{"compound": "R-3c AlF3(01-12) on R3m InSe(0001)", "method": "r²SCAN+rVV10", "ideal work of separation [J/m^2]": 0.194, "shortest nearest-neighbour distance across the interface [Å]": 3.00, "dipole potential step across the interface [eV]": 0.0782}
{"compound": "trichromium silicide (100) on a trinickel diselenide (01-12) substrate", "method": "r²SCAN+rVV10", "ideal work of separation [J/m^2]": 2.97, "shortest nearest-neighbour distance across the interface [Å]": 2.25, "Φ(Cr3Si) − Φ(Ni3Se2) [eV]": -0.729}
{"compound": "I4/mmm In(110) on Fd-3m LaRu2(111), fit 4", "method": "r²SCAN+rVV10", "ideal work of separation [J/m^2]": 2.49, "shortest nearest-neighbour distance across the interface [Å]": 2.72, "Φ(In) − Φ(LaRu2) [eV]": 1.25}
{"compound": "P4132 Nb3Al2C(100) on P63/mcm Nb5N6(10-10)", "method": "r²SCAN+rVV10", "ideal work of separation [J/m^2]": 3.83, "shortest nearest-neighbour distance across the interface [Å]": 1.90, "Φ(Nb3Al2C) − Φ(Nb5N6) [eV]": 0.423}
{"compound": "calcium(100) on an iridium(100) substrate", "method": "r²SCAN+rVV10", "ideal work of separation [J/m^2]": 3.68, "shortest nearest-neighbour distance across the interface [Å]": 2.98, "Φ(Ca) − Φ(Ir) [eV]": -2.86}
{"compound": "interface between cobalt aluminide (110) and β-YF3-structured yttrium fluoride (010)", "method": "r²SCAN+rVV10", "remark": "this method failed a lab check: a work of adhesion's change between two substrates", "ideal work of separation [J/m^2]": 0.320, "work of adhesion Wad (at most 2γ_metal) [J/m^2]": 0.323, "θc [deg]": 152}
{"compound": "rhodium(110) on a cubic zinc sulfide (110) substrate", "method": "r²SCAN+rVV10", "remark": "this method failed a lab check: work of separation", "ideal work of separation [J/m^2]": 2.38}
{"compound": "Ca3AsN(100) on a Ca3GeO(121) substrate", "method": "r²SCAN+rVV10", "ideal work of separation [J/m^2]": 2.07, "shortest nearest-neighbour distance across the interface [Å]": 2.34, "dipole potential step across the interface [eV]": -0.650}
{"compound": "gallium arsenide (100) on a CaZn2As2(10-11) substrate, coincidence cell 3", "method": "r²SCAN+rVV10", "ideal work of separation [J/m^2]": 0.741, "shortest nearest-neighbour distance across the interface [Å]": 2.47, "dipole potential step across the interface [eV]": 0.712}
{"compound": "barium selenide (100) on a dicalcium germanide (100) substrate", "method": "r²SCAN+rVV10", "ideal work of separation [J/m^2]": 0.982, "shortest nearest-neighbour distance across the interface [Å]": 2.79, "dipole potential step across the interface [eV]": -0.00365}
{"compound": "Ba3P14(010) on a molybdenum diselenide (0001) substrate, coincidence cell 2", "method": "r²SCAN+rVV10", "ideal work of separation [J/m^2]": 0.188, "shortest nearest-neighbour distance across the interface [Å]": 3.08, "dipole potential step across the interface [eV]": 0.125}
{"compound": "Pm-3m AuZn(111) on Fd-3m LiGa(111)", "method": "r²SCAN+rVV10", "ideal work of separation [J/m^2]": 2.36, "shortest nearest-neighbour distance across the interface [Å]": 2.53, "Φ(AuZn) − Φ(LiGa) [eV]": 1.50}